Calculated properties

4H-SiC (space group P6_3mc, #186), hydrogen-vacancy pair (H_i–Vac_Si), 4H polytype, charge -2, spin 1/2, on the quasi-cubic site of Si, about C1 symmetry, nucleus: Si with 4 C at 1.83 to 1.90 Å, 1.83 Å from the atom with the most spin, the lower in isotropic coupling's size of 2 such
functional: DD-PBE0 on HSE06 geometries
net spin on the atom (in its Voronoi cell): 0.009 electrons

diamond cubic Si, indium-indium pair (In_Si–In_Si), charge -1, spin 1/2, about D3d symmetry, nucleus: Si with 3 Si at 2.33 to 2.34 Å and 1 In at 2.51 Å, 2.51 Å from the atom with the most spin, mean of 6 alike
functional: DD-PBE0 on HSE06 geometries
net spin on the atom (in its Voronoi cell): 0.031 electrons

beta-Si3N4, phosphorus-phosphorus pair (P_Si–P_Si), charge -1, spin 1/2, about C1 symmetry, nucleus: Si with 4 N at 1.73 to 1.76 Å, 2.99 Å from the atom with the most spin
functional: PBEsol on HSE06 geometries
remark: this charge is never the stable one
net spin on the atom (in its Voronoi cell): 0.009 electrons

baddeleyite-type HfO2, copper on the hafnium site, charge -2, spin 1/2, about C1 symmetry, nucleus: Hf with 7 O at 2.01 to 2.27 Å, 3.6 Å from the atom with the most spin
functional: DD-PBE0 on HSE06 geometries
net spin on the atom (in its Voronoi cell): 0.003 electrons

c-In2O3, aluminum on the indium site, charge +1, spin 1/2, on the In site with 6 O at a mean 2.19 Å, about C2 symmetry, nucleus: Al with 6 O at 1.93 to 2.00 Å, part of the defect, 1.93 Å from the atom with the most spin
functional: r2SCAN on HSE06 geometries
net spin on the atom (in its Voronoi cell): -0.011 electrons

α-quartz SiO2, phosphorus-fluorine pair (P_Si–F_O), charge +1, spin 1/2, about C1 symmetry, nucleus: P with 3 O at 1.53 to 1.55 Å, part of the defect and with the most spin
functional: HSE06
remark: this charge is never the stable one
net spin on the atom (in its Voronoi cell): 0.571 electrons
net s spin on the atom (in its PAW sphere): 0.134 electrons
net p spin on the atom (in its PAW sphere): 0.240 electrons
net d spin on the atom (in its PAW sphere): 0.038 electrons

diamond-cubic Ge (space group Fd-3m, #227), divacancy (Vac_Ge–Vac_Ge), at the measured lattice, charge -3, spin 1/2, about C1 symmetry, nucleus: Ge with 3 Ge at 2.50 to 2.52 Å, 5.36 Å from the atom with the most spin
functional: HSE06
remark: probably depends on the cell's size; sensitive to the k-mesh
net spin on the atom (in its Voronoi cell): 0.025 electrons
net s spin on the atom (in its PAW sphere): 0.013 electrons
net p spin on the atom (in its PAW sphere): 0.010 electrons
net d spin on the atom (in its PAW sphere): -0.001 electrons

hafnon (HfSiO4), germanium on the hafnium site, charge -1, spin 1/2, about C2v symmetry, nucleus: Si with 4 O at 1.62 to 1.63 Å, 3.7 Å from the atom with the most spin, mean of 2 alike
functional: r2SCAN on HSE06 geometries
remark: this charge is never the stable one
net spin on the atom (in its Voronoi cell): 0.005 electrons

zinc-blende SiGe (space group F-43m), B on Si's site next to a vacancy of Si, an ordered alloy, charge 0, spin 1/2, about Cs symmetry, nucleus: Si with 4 Ge at 2.40 to 2.41 Å, 2.41 Å from the atom with the most spin, mean of 2 alike
functional: DD-PBE0 on HSE06 geometries
net spin on the atom (in its Voronoi cell): 0.045 electrons

C (space group Fd-3m, #227), divacancy (Vac_C–Vac_C), charge 0, spin 1, about C2 symmetry, nucleus: C with 3 C at 1.49 to 1.51 Å, 2.73 Å from the atom with the most spin, mean of 2 alike
functional: r2SCAN on HSE06 geometries
remark: the ground state is unsure; may be spin-contaminated
net spin on the atom (in its Voronoi cell): 0.527 electrons

wurtzite ZnO, copper on the zinc site, charge +1, spin 1, about C1 symmetry, nucleus: O with 1 Cu at 1.91 Å and 3 Zn at 1.99 to 2.02 Å, 1.91 Å from the atom with the most spin
functional: r2SCAN on HSE06 geometries
net spin on the atom (in its Voronoi cell): 0.121 electrons